- a-SiO₂ (normal density, bond-switching model), one Cl2 molecule, at one cell's bottleneck, in a ring of 8 Si and 8 O atoms, centred 2.34 Å from the nearest atom of the undisturbed glass, closest contact Cl to O 2.75 Å: transition-state theory on r2SCAN+rVV10 (remark: not checked against measurements; the glass is a bond-switching model; may hold only below about 10^4 Pa; uncertain by an order of magnitude or more; a real film may be far more permeable) base-10 logarithm of the gas permeability of that cell in mol/(m·s·Pa) at 25 °C in the dilute limit -27.1
- amorphous GeS₂ network, one HF molecule, bottleneck geometry for a single cell: centre to nearest atom of the empty glass 2.38 Å, shortest guest–glass separation H···S 2.01 Å: transition-state theory on r2SCAN+rVV10 (remark: not checked against measurements; a learned potential made the glass; may hold only below about 10^4 Pa; uncertain by an order of magnitude or more; a real film may be far more permeable) base-10 logarithm of the gas permeability of that cell in mol/(m·s·Pa) at 25 °C in the dilute limit -14.1